Calculated properties

monoclinic YTa3N6 (P2_1/m) | DFT-r2SCAN | V/N 11.1 Å³/atom
trigonal NiTi2Te5 (P-3m1) | r²SCAN+rVV10 | formation energy from the elements -0.62 eV/atom